According to PBE, a (0001)-oriented film of Ga2O3 (thickness ≈ 9 Å, Y substituted for the outermost Ga) has a conduction band minimum below the vacuum level of 1.15 eV.
According to PBEsol, the (100) facet of rutile-type SiO2 (film thickness 10.5 Å) has an ionization energy of 8.59 eV. Experimentally, SiO2 (amorphous) has an ionisation energy of 9.4 eV.